| Compound | Symmetry | Theory | Energy of formation [eV/atom] |
|---|---|---|---|
| Ba$_{11}$C$_{2}$N$_{10}$ | P4$_{2}$/mnm | r2SCAN | -0.71 |